When NbCoB [Pnma] is calculated with r²SCAN (remark: the magnetic order is undecided), the magnetization M is 0.12 Bohr magnetons per atom.